Computed values

Task: estimate the DFT-PBE result for Hf1 O6 Sr2 Zr1 (P4mm, #99).
Answer: conduction-band effective mass 0.60 m0

Task: estimate the MACE-MPA-0 (machine-learned potential) result for Hf1 O6 Pb2 Zr1 (P4/mmm, #123) (at 12 GPa) (remark: without LO-TO splitting).
Answer: highest optical phonon frequency at Γ 823 cm^-1